{"formula": "La2Ni2GeSi", "sg": "P4mm", "case": "Cu substituting for Si, 1 in 4", "xc": "DFT-PBEsol", "density of states N(E) averaged over approximately EF ± 0.4 eV [states/eV per atom]": 0.796}
{"formula": "(100) tetragonal Cu3Sn surface", "sg": "I4/mmm, #139", "case": "5.7 Å thin film", "xc": "DFT-PBEsol", "work function Φ [eV]": 4.58}
{"formula": "monoclinic SrYLuF8", "sg": "C2, #5", "xc": "DFT-HSE06", "density [g/cm³]": 5.757, "mean nearest-neighbour distance [Å]": 2.271, "unit-cell parameter a [Å]": 6.884, "b lattice parameter [Å]": 10.23, "c-axis length [Å]": 4.206, "conventional-cell β [°]": 101.2}
{"formula": "rhombohedral Hf6TiC7", "sg": "R-3m, #166", "case": "neutral Hf vacancy (site 3 of 3), 42-atom simulation cell, with respect to the elemental phases", "xc": "DFT-PBEsol", "remark": "doubtful: it relaxed to a cell whose proportions differ from the given one's by over 8%", "defect formation energy [eV]": 9.86}
{"formula": "monoclinic In3Ga2SbAs4", "sg": "Cm, #8", "xc": "DFT-PBEsol", "ΔHf [eV atom⁻¹]": -0.18}
{"formula": "rhombohedral Ta3WC3", "sg": "R3m, #160", "case": "neutral interstitial O, calculated in a cell of 28 atoms", "xc": "OFR2", "density of states N(E) averaged over approximately EF ± 0.4 eV [states/eV per atom]": 0.367}
{"formula": "hexagonal Sr3Ca3Sn2Si", "sg": "P-62c, #190", "xc": "CAM-B3LYP", "remark": "doubtful: it includes the strain energy of another functional's geometry", "E_mix (ref. SrCaSn and SrCaSi, both P-62m) [meV atom⁻¹]": 28.63}
{"formula": "ScPt2Zn", "sg": "I4/mmm", "xc": "optB88-vdW", "density of states N(E) averaged over approximately EF ± 0.4 eV [states/eV per atom]": 0.322}
{"formula": "(100) orthorhombic SrAuP surface", "sg": "Immm, #71", "case": "8.6 Å thin film", "xc": "DFT-r2SCAN", "theoretical band gap Eg [eV]": 0.47}
{"formula": "Co8Al3Si5", "sg": "P1", "xc": "DFT-PBEsol", "magnetic moment [μB/atom]": 0.17}
{"formula": "ZrTi2N4", "sg": "Cmcm", "case": "Ta substituting for Ti, 1 in 12", "xc": "DFT-r2SCAN", "unit-cell parameter a [Å]": 2.982, "b lattice parameter [Å]": 9.797, "c-axis length [Å]": 10.01, "average distance from the impurity site to the 6 nearest atoms [Å]": 2.083, "relative change in mean atomic volume [%]": 0.628}
{"formula": "monoclinic K2Cd2STe2", "sg": "C2/m, #12", "case": "neutral interstitial O, 28-atom simulation cell, with respect to the elemental phases", "xc": "r²SCAN+rVV10", "remark": "doubtful: it includes the strain energy of another functional's geometry", "defect formation energy [eV]": -0.85}